hydrogen interstitial close to the amorphous Al2O3/amorphous InGaZnO4 interface, d = 0.5 Å from interface 1 into a-InGaZnO4, bonding: 1 O (q = +1), 1 Ga + 1 Zn (q = -1) by TASK (remark: one site in one model; shallow levels aren't counted) → stable charge state q for any EF in the a-InGaZnO4 gap 1 e